| Formula | Space group | System | Method | Remark | Result |
|---|---|---|---|---|---|
| KCa4(BO3)3 | Ama2 | F on O's site, site 4b at 0.25 0.03 0.59 | r2SCAN with HSE06 band edges | - | ZPL position for hole capture by a center of charge -1 4.79 eV; dFC (hole capture, initial charge state -1) 2.79 eV; average phonon energy ⟨ħω⟩ for hole trapping at a defect of charge -1 79 meV; classical nonradiative hole-trapping barrier (defect charge -1 before capture) 0.36 eV; free-to-bound emission peak (radiative hole capture, initial q = -1) 1.99 eV; FWHM at 300 K of the luminescence from hole capture by a centre of charge -1 1.16 eV |
| NbGaBa2O6 | No. 225 | Dy atom occupying a Ba lattice site | r2SCAN with HSE06 band edges | further charges may be stable; 4f levels left out | (0/+1) CTL above the VBM 4.02 eV; (0/+1) CTL below the CBM 0.79 eV |
| CuPd6Cr2 | No. 69 | - | DFT-r2SCAN | - | magnetic moment per atom 0.00 μB per atom |
| bixbyite indium oxide | - | vacancy-mediated Sn diffusion on the In sublattice, charge state -2 | RPA+ on HSE06's orbitals | r2SCAN's value in the smaller cell, where this and the later corrections are taken, differs from the larger cell's by 0.28 eV; this method missed its lab check | migration energy for three-dimensional diffusion 2.80 eV |